{"formula": "gas-phase reaction GaI → Ga + I", "xc": "ωB97M-V//PBE0-D3(BJ)", "remark": "not checked against measurements; spin-orbit coupling is treated only roughly", "bond dissociation enthalpy (BDE) at 298 K [kJ/mol]": 318.1, "Gibbs free energy change of the reaction at 298 K and 1 bar [kJ/mol]": 291, "Gibbs free energy change of the reaction at 500 K and 1 bar [kJ/mol]": 273, "Gibbs free energy change of the reaction at 700 K and 1 bar [kJ/mol]": 253}